DFT results

amorphous Ga-Zn oxide (Ga:Zn = 1:5), O atom (neighbours Ga at 1.85 Å (which has 4 O), Zn at 1.93 Å (4 O), Zn at 1.93 Å (4 O)), defect-free, quenched sample 4, 1 eV broadening, energy scale calibrated to ZnO's measured peak / r2SCAN with a full core hole (remark: such values missed their lab check; a learned potential made the glass) / leading-edge position of the O K-edge XAS at σ_abs = 0.25 Mb: 532.07 eV / O K-edge absorption centroid position in the 528–548 eV window: 538.58 eV / O K-edge NEXAFS peak position (1st of 2): 535.1 eV / O K-edge XAS peak position (peak 2 of 2): 537.7 eV
amorphous InGaZnO4 of low density (5.24 g/cm³), O atom (neighbours Ga at 1.81 Å (which has 4 O), Zn at 1.90 Å (4 O), Zn at 1.95 Å (4 O)), defect-free, quenched sample 6, 1 eV broadening, energy scale calibrated to ZnO's measured peak / r2SCAN with half a core hole (remark: such values missed their lab check; a learned potential made the glass) / leading-edge position of the O K-edge XAS at σ_abs = 0.25 Mb: 532.30 eV / O K-edge absorption centroid position in the 528–548 eV window: 539.16 eV / O K-edge NEXAFS peak position (1st of 3): 535.7 eV / O K-edge XAS peak position (peak 2 of 3): 539.7 eV / energy of the 3rd of 3 absorption maxima at the oxygen K edge: 542.1 eV